Computed values

crystal	case	functional	remark	result
amorphous indium gallium oxide with an atomic In:Ga ratio of 2:1	O atom (neighbours In at 2.07 Å (which has 5 O), In at 2.11 Å (7 O), In at 2.27 Å (7 O), In at 2.42 Å (6 O)), non-defective cell, melt-quench realization 5, spectrum broadened by 1 eV, photon energies calibrated using the experimental ZnO peak	r²SCAN with a full core hole	such values missed their lab check; a learned potential made the glass	O K-edge absorption onset at a cross section of 0.25 Mb 531.22 eV; E_centroid (O K-edge XAS, 528–548 eV) 538.57 eV; energy position of peak 1 of 4 in the O K-edge X-ray absorption near-edge structure 533.1 eV; energy of the 2nd of 4 maxima in the oxygen K-edge X-ray absorption spectrum 536.7 eV; O K-edge absorption peak energy (3rd of 4 peaks) 538.5 eV; oxygen K-edge absorption peak energy (4th of 4 peaks) 544.6 eV
substitutional carbon (C_Hf) near the interface in an amorphous HfO₂-on-SiO₂ stack, both layers amorphous	z = 0.1 Å into a-SiO₂ (z = 0 at interface 2), bonding neighbors: 7 O	hybrid DFT (HSE06)	one site in one model; includes a wider rearrangement of the stack; involves a charge at which the stack's own anions bond to each other; not converged with the cell's size; its depth differs with its charge; this method missed its lab check	(+2/0) charge transition level above the VBM of amorphous HfO₂ 1.10 eV; E_CBM(a-HfO₂) − ε(+2/0) 4.45 eV; (+2/0) charge transition level above the VBM of amorphous SiO₂ 1.57 eV; E_CBM(a-SiO₂) − ε(+2/0) 5.90 eV